Formula  System  Theory  Remark  Lattice relaxation energy in charge state +1, starting from the relaxed structure of charge state 0 [eV]  Dimensionless Huang–Rhys coupling constant S for the defect relaxing in charge state +1 from its charge 0 geometry
4H-SiC  N_C-Hᵢ associate, at a cubic (k) C lattice site, total spin moment 1 μB in the +1 charge state and 0 μB in the 0 charge state  DFT (r2SCAN)  one charge is never the lowest (negative U); from an extrapolated curve; such values missed their lab check  0.59  9.6